We ran HSE06 on hafnium replacing aluminum next to zirconium replacing aluminum (Hf_{Al}–Zr_{Al}) in corundum (Al2O3) (charge +1, spin 1/2, about C3 symmetry, nucleus: O with 3 Al at 1.84 to 1.99 Å and 1 Zr at 2.02 Å, 2.02 Å from the atom with the most spin, mean of 3 alike) and found that its isotropic ¹⁷O hyperfine constant A_iso is -2.40 MHz, its anisotropic ¹⁷O hyperfine coupling constant b (A∥ = a + 2b) is -2.43 MHz, its spin density integrated over the atom's Voronoi cell is 0.021 electrons and its integrated p spin density inside the atomic PAW sphere is 0.006 electrons.

We ran PBEsol on HSE06 geometries on platinum replacing zirconium (Pt_{Zr}) in monoclinic O2Zr (charge +2, spin 1, about C1 symmetry, nucleus: O with 1 Pt at 1.93 Å and 2 Zr at 2.12 to 2.20 Å, 2.66 Å from the atom with the most spin) (remark: a lower, rearranged state exists) and found that its isotropic ¹⁷O hyperfine constant A_iso is -2.93 MHz, its anisotropic ¹⁷O hyperfine coupling constant b (A∥ = a + 2b) is -7.05 MHz, its ¹⁷O CQ is -6.67 MHz and its spin density integrated over the atom's Voronoi cell is 0.142 electrons.

When scandium replacing hafnium next to zirconium replacing hafnium (Sc_{Hf}–Zr_{Hf}) in ferroelectric orthorhombic HfO2 (charge 0, spin 1/2, about C1 symmetry, nucleus: O with 1 Sc at 2.16 Å and 2 Hf at 2.24 to 2.25 Å, with the most spin) is calculated with HSE06 (remark: the electron may be partly the host's own), the isotropic ¹⁷O hyperfine constant A_iso is -47.4 MHz, the anisotropic ¹⁷O hyperfine coupling constant b (A∥ = a + 2b) is -123 MHz, the ¹⁷O CQ is -14.0 MHz, the EFG asymmetry parameter η is 0.06, the spin density integrated over the atom's Voronoi cell is 0.823 electrons and the site-projected net spin of s character (PAW sphere) is 0.012 electrons.

We ran DD-PBE0 on HSE06 geometries on technetium replacing silicon (Tc_{Si}) in α-quartz O2Si (No. 154) (charge 0, spin 1/2, about C2 symmetry, nucleus: O with 2 Si at 1.61 to 1.62 Å, 3.44 Å from the atom with the most spin, mean of 2 alike) (remark: the ground state is unsure) and found that its isotropic ¹⁷O hyperfine constant A_iso is -0.05 MHz, its anisotropic ¹⁷O hyperfine coupling constant b (A∥ = a + 2b) is -0.23 MHz, its ¹⁷O CQ is -5.42 MHz and its spin density integrated over the atom's Voronoi cell is 0.000 electrons.

When Sr on Hf's site next to Sr on Hf's site in HfZrO4 (Pc) (polar orthorhombic phase, Hf and Zr in alternate (001) planes, charge -1, spin 1/2, about C1 symmetry, nucleus: O with 1 O at 2.06 Å, 1 Hf at 2.11 Å, 1 Zr at 2.11 Å and 1 Sr at 2.28 Å, with the most spin) is calculated with DD-PBE0 on HSE06 geometries (remark: this charge is never the stable one), the isotropic ¹⁷O hyperfine constant A_iso is -58.3 MHz, the anisotropic ¹⁷O hyperfine coupling constant b (A∥ = a + 2b) is -93.1 MHz, the ¹⁷O CQ is -9.20 MHz and the spin density integrated over the atom's Voronoi cell is 0.572 electrons.